NaYSeS (Cm) by LDA (VWN) (remark: doubtful: it includes the strain energy of another functional's geometry) => ΔE_mix vs. R-3m NaYS2 and R-3m NaYSe2 5.245 meV atom⁻¹